Calculated properties

We ran DFT (PBEsol) on the (100) surface plane of tetragonal MgZn$_2$Al$_2$ [I4/mmm] (11.6 Å thick film) (remark: doubtful) and found that its density of states within about 0.2 eV of the Fermi level is 0.420 states/eV per atom.